formula & space group & functional & result \\
\hline
CoSbS & P213 & r²SCAN & average QTAIM charge of Co 0.22 e; average QTAIM charge of Sb 0.59 e; average QTAIM charge of S -0.80 e \\
BaRhZn3 & Imma & r²SCAN & average QTAIM charge of Ba 1.27 e; average QTAIM charge of Rh -1.09 e; average QTAIM charge of Zn -0.06 e \\
ScNiZn4 & Pmma & r²SCAN & average QTAIM charge of Sc 1.54 e; average QTAIM charge of Ni -0.75 e; average QTAIM charge of Zn -0.20 e \\
C12H16Br2CuN8 & C2/c & r2SCAN+rVV10 & average QTAIM charge of Cu 1.12 e; average QTAIM charge of C 0.62 e; average QTAIM charge of N -1.33 e; average QTAIM charge of H 0.22 e; average QTAIM charge of Br -0.74 e \\
Sc2Pt2Zn & Immm & r²SCAN & average QTAIM charge of Sc 1.64 e; average QTAIM charge of Pt -1.70 e; average QTAIM charge of Zn 0.11 e \\
KGaH4 & Pnma & r²SCAN & average QTAIM charge of K 0.85 e; average QTAIM charge of Ga 1.05 e; average QTAIM charge of H -0.48 e \\
Nb2Pd3 & I4/mmm & r²SCAN & average QTAIM charge of Nb 0.99 e; average QTAIM charge of Pd -0.66 e \\
KCe2CuSe4 & Cmcm & r2SCAN+rVV10 & average QTAIM charge of K 0.83 e; average QTAIM charge of Ce 1.78 e; average QTAIM charge of Cu 0.34 e; average QTAIM charge of Se -1.18 e \\
Ca2Au5Ga3 & Cmc21 & r²SCAN & average QTAIM charge of Ca 1.43 e; average QTAIM charge of Au -0.82 e; average QTAIM charge of Ga 0.40 e \\
Rb3Fe2H9 & P63/mmc & r²SCAN & average QTAIM charge of Rb 0.82 e; average QTAIM charge of Fe 0.71 e; average QTAIM charge of H -0.43 e \\
Ca3BiN & P63/mmc & r2SCAN+rVV10 & average QTAIM charge of Ca 1.36 e; average QTAIM charge of Bi -2.11 e; average QTAIM charge of N -1.96 e \\
CrCmTeO6 & P-31c & r2SCAN+U & average QTAIM charge of Cr 1.89 e; ⟨q_Bader⟩(Cm) 2.28 e; average QTAIM charge of Te 3.42 e; average QTAIM charge of O -1.26 e \\
Mg10Ir19B16 & I-43m & r²SCAN & average QTAIM charge of Mg 1.65 e; average QTAIM charge of Ir -0.94 e; average QTAIM charge of B 0.08 e \\
In2Sn & I4/mmm & r²SCAN & average QTAIM charge of In 0.05 e; average QTAIM charge of Sn -0.09 e \\
CsNaPuCl6 & P-31c & r2SCAN+U & average QTAIM charge of Cs 0.91 e; average QTAIM charge of Na 0.89 e; average QTAIM charge of Pu 2.31 e; average QTAIM charge of Cl -0.69 e \\
Ca6RhAu2 & P-62m & r²SCAN & average QTAIM charge of Ca 1.25 e; average QTAIM charge of Rh -2.99 e; average QTAIM charge of Au -2.25 e \\
CaBiNiO5 & P21/c & r2SCAN+U & average QTAIM charge of Ca 1.64 e; average QTAIM charge of Bi 2.54 e; average QTAIM charge of Ni 1.55 e; average QTAIM charge of O -1.15 e \\
TlVO2(SO4)·3H2O & P21 & r²SCAN & average QTAIM charge of Tl 0.89 e; average QTAIM charge of V 2.30 e; average QTAIM charge of H 0.64 e; average QTAIM charge of S 4.08 e; average QTAIM charge of O -1.23 e \\
Sc2TaPt9 & P4/mmm & r²SCAN & average QTAIM charge of Sc 1.72 e; average QTAIM charge of Ta 1.88 e; average QTAIM charge of Pt -0.59 e \\
hexagonal GeSb4Te7 & P-3m1 & r2SCAN+rVV10 & average QTAIM charge of Ge 0.44 e; average QTAIM charge of Sb 0.59 e; average QTAIM charge of Te -0.40 e \\
Ca2Ni4ZnP3 & P-4m2 & r²SCAN & average QTAIM charge of Ca 1.38 e; average QTAIM charge of Ni -0.13 e; average QTAIM charge of Zn 0.20 e; average QTAIM charge of P -0.82 e \\
Y6Zn23P & Fm-3m & r²SCAN & average QTAIM charge of Y 1.62 e; average QTAIM charge of Zn -0.34 e; average QTAIM charge of P -1.97 e \\
CuNpCl6 & C2/m & r2SCAN+U+rVV10 & average QTAIM charge of Cu 1.01 e; average QTAIM charge of Np 2.32 e; average QTAIM charge of Cl -0.56 e \\
La3ONSe2 & C2/m & r²SCAN & average QTAIM charge of La 1.91 e; average QTAIM charge of O -1.37 e; average QTAIM charge of N -1.70 e; average QTAIM charge of Se -1.33 e \\